DFT results

Sc5As4S [I4/m], P substituting for As, 1 in 16
functional: optB88-vdW
DOS within ~0.4 eV of E_F: 0.257 states/eV per atom